Computed values

Crystal, Symmetry, Case, Functional, Remark, Surface energy [J m-2]
Co₂MgZr₃, "P4/mmm, No. 123", "(110) surface, 6.5 Å thick film", DFT-HSE06, doubtful: it includes the strain energy of another functional's geometry, 1.62
Zr2N, I41/amd, "(101) surface, 8.1 Å film", PET-OMat-S (machine-learned potential), -, 1.75
AlGa₅Mn₆, "Cmmm, No. 65", "(010) surface, 5.7 Å thick film", PET-OMat-S (machine-learned potential), -, 1.32
fergusonite LuNbO₄, -, "(010) surface, 10.8 Å thick film", DFT-HSE06, -, 1.23
MoPd₂, "Cmcm, No. 63", "(001) surface, 11.1 Å thick film", DFT-HSE06, doubtful: it includes the strain energy of another functional's geometry, 1.84
CoLaSb₂, "P4/nmm, No. 129", "(101) surface, 11.9 Å thick film", HSE03, doubtful: it includes the strain energy of another functional's geometry, 0.76
Mn₂O₆Zn, "P3̄1m, No. 162", "(112̄0) surface, 9.6 Å thick film", vdW-DF-cx, doubtful: it includes the strain energy of another functional's geometry, 1.14
IrAlO4, Cmmm, "(100) surface, 9.3 Å film", DFT (LDA), doubtful: it includes the strain energy of another functional's geometry, 2.82